Simulation summary

Q: What does HSE06 give for the Ni_i defect in α-aluminum(III) oxide (charge +1, spin 1/2, about Ci symmetry, nucleus: Al with 6 O at 1.84 to 1.97 Å, 3.67 Å from the atom with the most spin, mean of 2 alike) (remark: the isotropic part lacks core polarization)?
A: The principal ²⁷Al hyperfine coupling of smallest magnitude is 2.39 MHz, the ²⁷Al principal hyperfine constant Aii (middle in magnitude) is 2.62 MHz and the largest-magnitude principal value of the ²⁷Al hyperfine tensor is 4.28 MHz.